DFT results

With PBEsol, we obtain for NiO (I-4m2) (remark: not the ground state; doubtful: it relaxed to a cell whose proportions differ from the given one's by over 8%) a calculated energy gap of 0.0 eV. In the lab, NiO (rock salt, Fm-3m) shows a band gap of 3.7 eV.
Calculations on Ni2PBr (P-6m2) with PBEsol yield a calculated energy gap of 0.0 eV.
With HSE06@PBE, we obtain for CuPt-ordered GaAlAs2 (R3m) a calculated energy gap of 1.6 eV.
With PBEsol, we obtain for Bi2RuFeO6 (R3) ((11-20)-plane biaxial strain: -1%) a calculated energy gap of 0.0 eV.